First-principles data

crystal; space group; theory; remark; theoretical electronic band gap [eV]
Rb3CeHo2S6; C2/m; r2SCAN+rVV10; 4f levels left out; 0.8